Q: What does GGA-PBEsol give for Pu2C3-type Y₂C₃ (+2.25% biaxial strain in the (001) plane)?
A: The mean density of states in a window of roughly ±0.4 eV centred on EF is 0.363 states/eV per atom, the strain energy Es is 11.37 meV/atom and the ⟨σ∥⟩ (tension positive) is 6.117 GPa.